DFT results

[PBEsol on r2SCAN+rVV10 geometries] unsupported 6-cation-layer (101) slab cleaved from ferroelectric o-HfO2 (Pca21), spontaneous polarization along c, positive termination takes up 1 OH⁻ and negative termination 1 H⁺, both per 36 Å² (remark: not checked against measurements): E_surf (mean of both faces, relative to the crystal and free H2O at 0 K) = 1.25 J/m², ΔE vs. bulk m-phase (P21/c) and free H2O at 0 K = 533.9 meV per cation, energy of the parent bulk crystal relative to the bulk monoclinic (P21/c) phase = 60.0 meV per cation, reaction energy ΔE per +/− charge pair deposited on the surfaces of the adsorbate-free slab, with H2O as reactant (negative if downhill) = -3.175 eV
[r2SCAN+rVV10] free-standing ZrO2 slab (parent phase: monoclinic P21/c, orientation: (011), cation layers: 8), clean slab (remark: not checked against measurements): E_surf (mean of both faces) = 1.80 J/m², E_rel (reference: bulk monoclinic P21/c) = 533.2 meV per cation, magnitude of the vacuum-level offset between the two faces = 0.00 eV
[HSE06 on r2SCAN+rVV10 geometries] unsupported 6-cation-layer Hf0.5Zr0.5O2 (100) slab cleaved from the antipolar Pbca phase, -3% equibiaxial strain, adsorbate-free, plane-by-plane Hf/Zr alternation, hkl relative to a 10.0 × 5.2 × 5.1 Å cell (remark: not checked against measurements; it may have no barrier to the lower form; only metastable): E_surf (mean of both faces, relative to the equally strained crystal) = 1.80 J/m², ΔE vs. unstrained bulk m-phase (P21/c) = 605.4 meV per cation, magnitude of the vacuum-level offset between the two faces = 0.03 eV